Simulation summary

baddeleyite (ZrO₂), O-Cl pair (Oᵢ–Cl_{O}), charge -2, spin 1/2, on the O site with 3 Zr at a mean 2.09 Å, about C1 symmetry, nucleus: Zr with 7 O at 2.05 to 2.21 Å, 3.38 Å from the atom with the most spin
functional: PBEsol on HSE06 geometries
remark: not checked against measurements
quadrupole coupling eQVzz/h of ⁹¹Zr: -28.3 MHz